Within r2SCAN+rVV10, the reaction Sr-O + HCl → Sr-Cl + H-O of one molecule with one Sr-O bond in glassy SrTiO3 (typical site, 2.48 Å Sr–O bond between the attacked Sr (bonded to 6 O) and the leaving O (bonded to 1 Ti and 3 Sr, at 99°, 110° and 149° to the bond), product side) (remark: a learned potential made the glass; other bonds change too; the molecule falls apart with no barrier; the attacked bond doesn't fully break) is found to have a Sr(attacked)–O(leaving) distance of 2.60 angstrom, a Sr(attacked)–Cl(molecule) distance of 3.00 angstrom, a Cl–H distance (Cl from the molecule, H the transferred atom) of 2.35 angstrom and an O···H distance (leaving atom to transferred atom) of 0.98 angstrom.